Simulation summary

CdZnTe2 (space group P3m1) (-1% biaxial strain in the (0001) plane) was studied in WC, where its calculated band-gap energy equals 0.59 eV.
Mo2SbS2 (space group #11) was studied in WC, where its density of states within about 0.2 eV of the Fermi energy equals 0.322 states/eV per atom.